{"compound": "ordered Cd0.5Zn0.5Sn0.5Ge0.5O2", "space_group": "No. 6", "method": "MACE-MPA-0 (machine-learned potential)", "volume [Å³/atom]": 16.2}
{"compound": "LaPd2Au2Ag", "space_group": "Imm2", "method": "r²SCAN", "volume [Å³/atom]": 19.4}